Simulation summary

With BEEF-vdW, we obtain for a neutral P-on-Mn antisite (site 2 of 2) in Mn2PAs (space group Pmn21) (32-atom cell, from the pure elements) (remark: doubtful: it includes the strain energy of another functional's geometry) a formation energy E_f of 2.84 eV.